Calculated properties

SiI3N(CH3)2 adspecies on the Si termination of C54 TiSi2(111) / detailed balance with unit sticking on rev-vdW-DF2 (remark: this method missed its lab check on binding energies) / log10(k_des/s⁻¹) at 200 °C: 9.5 / log10(k_des/s⁻¹) at 300 °C: 11.0 / log10(k_des/s⁻¹) at 400 °C: 12.0
O2 adsorbed on Ni-terminated δ-Ni2Si(100) (axes b < a < c) / detailed balance with unit sticking on RPBE//rev-vdW-DF2 (remark: the same calculation in rev-vdW-DF2 missed its lab check on binding energies; some starts fell apart, so it may be short-lived) / log10(k_des/s⁻¹) at 200 °C: 4.5 / log10(k_des/s⁻¹) at 300 °C: 6.5 / log10(k_des/s⁻¹) at 400 °C: 7.9
c-[CH(SiH3)CHCHCHCH] adsorbed on CoSi2(111) with Si termination / detailed balance with unit sticking on optB88-vdW//rev-vdW-DF2 (remark: the same calculation in rev-vdW-DF2 missed its lab check on binding energies) / log10(k_des/s⁻¹) at 200 °C: 10.2 / log10(k_des/s⁻¹) at 300 °C: 11.5 / log10(k_des/s⁻¹) at 400 °C: 12.5
Ir(111) with adsorbed cyclo-CH2CH2CH2CH2CH2CH2CH2CH2 / detailed balance with unit sticking on optB88-vdW//rev-vdW-DF2 (remark: the same calculation in rev-vdW-DF2 missed its lab check on binding energies) / log10(k_des/s⁻¹) at 200 °C: 6.7 / log10(k_des/s⁻¹) at 300 °C: 8.4 / log10(k_des/s⁻¹) at 400 °C: 9.6
Si-terminated MoSi2(10-11) slab (hexagonal bulk structure) with HCl adsorbed / detailed balance with unit sticking on rev-vdW-DF2 (remark: this method missed its lab check on binding energies; some starts fell apart, so it may be short-lived) / log10(k_des/s⁻¹) at 200 °C: 11.6 / log10(k_des/s⁻¹) at 300 °C: 11.9 / log10(k_des/s⁻¹) at 400 °C: 12.1
O2 adsorbed on Al/Sc-terminated Al3Sc(111) / detailed balance with unit sticking on optB88-vdW//rev-vdW-DF2 (remark: the same calculation in rev-vdW-DF2 missed its lab check on binding energies; some starts fell apart, so it may be short-lived) / log10(k_des/s⁻¹) at 200 °C: -24.2 / log10(k_des/s⁻¹) at 300 °C: -17.2 / log10(k_des/s⁻¹) at 400 °C: -12.3
Rh(acac)3 adsorbed on Si-terminated MnP-type RhSi(011) (axes b < a < c), acac: acetylacetonate / detailed balance with unit sticking on optB88-vdW//rev-vdW-DF2 (remark: the same calculation in rev-vdW-DF2 missed its lab check on binding energies) / log10(k_des/s⁻¹) at 200 °C: 1.7 / log10(k_des/s⁻¹) at 300 °C: 5.1 / log10(k_des/s⁻¹) at 400 °C: 7.5
SiH4* on Mo(111) / detailed balance with unit sticking on RPBE//rev-vdW-DF2 (remark: the same calculation in rev-vdW-DF2 missed its lab check on binding energies; some starts fell apart, so it may be short-lived) / log10(k_des/s⁻¹) at 200 °C: 5.9 / log10(k_des/s⁻¹) at 300 °C: 7.5 / log10(k_des/s⁻¹) at 400 °C: 8.5
CH2CCHCCH adsorbed on the Al/Co termination of CoAl(110) / detailed balance with unit sticking on r²SCAN+rVV10//rev-vdW-DF2 (remark: the same calculation in rev-vdW-DF2 missed its lab check on binding energies; the slab's lower magnetic state isn't used) / log10(k_des/s⁻¹) at 200 °C: -33.5 / log10(k_des/s⁻¹) at 300 °C: -24.2 / log10(k_des/s⁻¹) at 400 °C: -17.7
SiCl4* on W(110) / detailed balance with unit sticking on r²SCAN+rVV10//rev-vdW-DF2 (remark: the same calculation in rev-vdW-DF2 missed its lab check on binding energies) / log10(k_des/s⁻¹) at 200 °C: 8.5 / log10(k_des/s⁻¹) at 300 °C: 9.7 / log10(k_des/s⁻¹) at 400 °C: 10.5
N(CH3)3* on Rh(111) / detailed balance with unit sticking on optB88-vdW//rev-vdW-DF2 (remark: the same calculation in rev-vdW-DF2 missed its lab check on binding energies) / log10(k_des/s⁻¹) at 200 °C: 2.8 / log10(k_des/s⁻¹) at 300 °C: 5.3 / log10(k_des/s⁻¹) at 400 °C: 6.9
SiH4 adsorbed on the Si-terminated Mo3Si(110) surface / detailed balance with unit sticking on r²SCAN+rVV10//rev-vdW-DF2 (remark: the same calculation in rev-vdW-DF2 missed its lab check on binding energies) / log10(k_des/s⁻¹) at 200 °C: 0.7 / log10(k_des/s⁻¹) at 300 °C: 3.4 / log10(k_des/s⁻¹) at 400 °C: 5.3